First-principles data

According to a collision-limit estimate on CCSD(T)//PBE0-D3(BJ), the gas-phase reaction Ni(CO)3(SMe2) → Ni(CO)2(SMe2) + CO (remark: not checked against measurements) has a log10 of the upper limit to the high-pressure-limit rate constant (s⁻¹) at 200 °C of 4.7, a log10 of the upper limit to the high-pressure-limit rate constant (s⁻¹) at 300 °C of 7.0 and a log10 of the upper limit to the high-pressure-limit rate constant (s⁻¹) at 400 °C of 8.6.
According to r2SCAN+rVV10 on rev-vdW-DF2 geometries, an ordered monolayer of the thiol C8H18S (R-SH → RS* + ½ H2, R = octyl) on clean TiN(100) surface (molecular coverage 4.48 nm⁻², 2 per periodic cell) (remark: this kind of calculation missed its lab check; such changes were mostly too negative) has an overlayer-induced change in work function ΔW of 1.08 eV.
At the harmonic transition-state theory on r2SCAN+rVV10//rev-vdW-DF2 level, the reaction Cu(dmap)2* → Cu(CH3N(CH3)CH2CH(CH2)O)(dmap)* + H* on Al-terminated θ-CuAl2(001) precovered with 21.9 Cu per nm² (1.83 nm² cell, dmap: 1-dimethylamino-2-propoxide) (remark: the same calculation in rev-vdW-DF2 missed its lab check on clean surfaces' barriers; the surface itself rearranges; a bond is so stretched that an adsorbate may be little more than its pieces; the layer has a lower arrangement that the search missed; the barrier may be far too high, as the path may not begin at the reactant's lowest pose; the layer rearranges into a lower form than its reference; the layer is metastable; may be too fast, as any rise to the separated fragments isn't counted) shows a decadic logarithm of the forward rate coefficient in s⁻¹ at 200 °C of -6.3, a decadic logarithm of the forward rate coefficient in s⁻¹ at 300 °C of -3.0 and a decadic logarithm of the forward rate coefficient in s⁻¹ at 400 °C of -0.6.
According to PBE0-D3(BJ)/SMD//B3LYP-D4, the aqueous cleavage of the Si-H bond of SiH2(SiH3)-H (a cluster model of silicon) by HF (3 further explicit waters, etchant at 1 mol/L, direct path with no adduct) (remark: this method missed its lab check) has a complexation free energy at 25 °C (reactant complex minus separated reactants) of 26.4 kJ mol⁻¹, a free energy change at 25 °C from the separate reactants to the transition state for Si-F bond making, Si-H bond breaking and 4 H transfers of 85.9 kJ mol⁻¹ and a free energy of the product complex with respect to the isolated reactants at 25 °C of -25.1 kJ mol⁻¹.
At the CCSD(T)//ωB97X-D3(BJ) level, the appearance of B⁺ from gas-phase BO under electron impact (co-products: O + 2 e⁻) (remark: not checked against measurements) shows a thermodynamic threshold energy at 0 K of 16.43 eV.
At the one-shot HSE06 on r2SCAN+rVV10 orbitals and geometries level, a vacuum-separated HfO₂ (100) slab containing 6 cation layers and constructed from the monoclinic structure (space group P21/c) (H₂O adsorbed on both faces, 2 per 27 Å² on each) (remark: the same calculation in r2SCAN+rVV10 missed its lab check) shows a surface formation energy (mean of both faces, relative to the crystal and free H2O at 0 K) of 0.00 J/m² and an adsorption energy per H₂O relative to the bare film (negative if favorable) of -1.553 eV.
According to DFT-r2SCAN, Alᵢ in orthorhombic Al3 Ni1 [Pnma] (remark: this method missed its lab check on diffusion in compounds; its lowest form is Al on Ni's site plus Ni interstitial) has an Em along c of 0.75 eV, a defect formation energy plus migration barrier along the c axis, stoichiometric crystal at 300 °C of 2.78 eV and a diffusion barrier along [001] with the lowest metastable state along the pathway as the energy zero of 0.38 eV.
According to LAK, cubic Ag2 Ge1 Li1 [Fm3̄m] (DFT-r2SCAN optimised crystal structure) has a ballistic conductance per unit area across the (001) plane of 0.652 ×10¹⁵ S/m², a ballistic conductance per unit area across the (110) plane of 0.642 ×10¹⁵ S/m² and a ballistic conductance per unit area across the (111) plane of 0.650 ×10¹⁵ S/m².
At the r2SCAN+rVV10 level, ZrCl₄ adsorbed on the clean anatase TiO₂(101) surface (non-dissociative adsorption, θ = 0.86 nm⁻²) shows a total Bader charge summed over the adsorbate atoms, net of nuclear charge of 0.06 e and a vacuum-level change caused by the adsorbate of 0.90 eV.
According to PBE0-D3(BJ), the gas-phase reaction SiF3(NMe2) → SiF2(NMe2) + F has a d(Si-F) to the leaving ligand in the reactant of 1.581 Å, a summed Wiberg-Mayer bond order to the departing ligand of 0.67, a relaxed force constant of the breaking bond of 559 N/m, a Bader charge of the leaving ligand in the reactant of -0.85 e and a ΔE_elec for dissociation into unrelaxed fragments of 663 kJ mol⁻¹.
According to scalar-relativistic r2SCAN, a two-atom system of uncharged Na and Sr in free space (lowest electronic state identified) has a ΔE from the lowest to the next-lowest electronic configuration found at R = 3 Å of 0.42 eV, a ΔE from the lowest to the next-lowest electronic configuration found at R = 3.25 Å of 0.60 eV and a ΔE from the lowest to the next-lowest electronic configuration found at R = 3.5 Å of 0.75 eV.
At the r2SCAN+rVV10 level, Nb-for-Ti substitution at the (100) 180° domain wall of tetragonal BaTiO₃ (a and b locked to those of SrTiO₃, defect with q = +1 at (0.5, 0.5, 0.5) (non-polar parent cell, fractional), A_wall = 65 Å² per defect) (remark: not checked against measurements; uncorrected for its images' field, which can attract the wall) shows a trapping energy of the defect at the domain wall, positive if attractive of 0.003 eV and an absolute value of the defect energy difference between the two domains of 0.000 eV.